crystal & space group & system & method & remark & result \\
\hline
Al1 Cu3 Nb2 & P6$_3$/mmc, #194 & - & HSE & - & density of states within about 0.4 eV of the Fermi level 0.545 states/eV per atom; spin polarisation near the Fermi level -48.04 %; largest spin moment on one atom 0.717 μB \\
Ba1 Bi1 O6 Rh1(11-20) surface & P312, #149 & 8.1 Å thick film & r²SCAN & - & largest spin moment on one atom 0.434 μB \\
Ag1 N2 Na1 O4 & Fdd2, #43 & V$_{O}^{0}$ (3-fold site), 32 atoms/cell & r²SCAN & doubtful: two programs disagree under PBEsol & largest spin moment on one atom 0.773 μB \\
Cu1 In1 Mg2 S4(1 0 0) surface & I-42m, #121 & 11.2 Å thick film & HSE & - & surface energy 1.14 J/m2 \\
Cu2 Ge2 U1(1 0 0) surface & I4/mmm, #139 & 7.9 Å thick film & r²SCAN & - & density of states within about 0.2 eV of the Fermi level 0.613 states/eV per atom; spin polarisation near the Fermi level 37.45 %; largest spin moment on one atom 2.779 μB \\
wurtzite indium bismuthide(11-20) surface & - & 4.7 Å thick film & HSE & - & calculated smallest direct gap 1.717 eV \\
Zr2FeIn & P4/mmm & (110) surface, 4.4 Å film & GGA-PBEsol & doubtful & density of states within about 0.2 eV of the Fermi level 0.941 states/eV per atom; largest spin moment on one atom 0.000 μB \\
Ir2 Mg1 Sn2(10-10) surface & P-3m1, #164 & 11.6 Å thick film & GGA-PBEsol & - & density of states within about 0.2 eV of the Fermi level 0.483 states/eV per atom \\
Ni2 Ti2 Zn3(0001) surface & R-3m, #166 & 12.4 Å thick film & HSE & - & work function 4.31 eV \\
Al2 N4 Sc1 Y1 & R3m, #160 & - & rev-vdW-DF2 & - & calculated smallest direct gap 1.254 eV \\
Ca1 O8 V3(1 1 0) surface & C2/m, #12 & 14.0 Å thick film & LDA+U & - & largest spin moment on one atom 0.979 μB \\
CaMg4Ag2 & P42/mnm & - & DFT-LDA & doubtful: it includes the strain energy of another functional's geometry & formation energy -0.21 eV/atom \\
Co2 Sc2 Si1 & P-1, #2 & V$_{Co}^{0}$, 30 atoms/cell & HSE & - & density of states within about 0.4 eV of the Fermi level 0.560 states/eV per atom \\
Al1 Cu1 Ti2 & P3m1, #156 & Si$_{Al}$ (next to 6 Al, 3 Cu and 3 Ti), 1 of 8 replaced & r²SCAN & - & lattice constant a 2.846 Å; lattice constant c 17.52 Å; mean distance from the doped site to its 12 nearest neighbours 2.725 Å; change in volume per atom -0.396 % \\
Ge6 S1 Se1 Te4 & P3m1, #156 & Sn$_{Ge}$ (site 3 of 6), doped with 16.7% tin & HSE & - & calculated widest gap near the Fermi level 0.381 eV; calculated gap between filled and empty levels 0.381 eV \\
Co8 Mn1(0 0 1) surface & I4/mmm, #139 & 5.2 Å thick film & r²SCAN & - & mean distance to the nearest neighbour 2.445 Å; distance between the film's outermost nuclei 3.846 Å; shortest distance between two atoms 2.426 Å \\